PBEsol on HSE06 geometries run on monoclinic zirconia, Ba on the Zr site, charge -1, spin 1/2, about C1 symmetry, nucleus: Zr with 7 O at 1.99 to 2.36 Å, 2.29 Å from the atom with the most spin (remark: this charge is never the stable one; the isotropic part lacks core polarization) finished: axial ⁹¹Zr hyperfine coupling b (A∥ = a + 2b) = -0.22 MHz